DFT results

* Rb2WF6 (P-3m1): HSE calculated smallest direct gap 2.04 eV, calculated E_gap with SO coupling 1.63 eV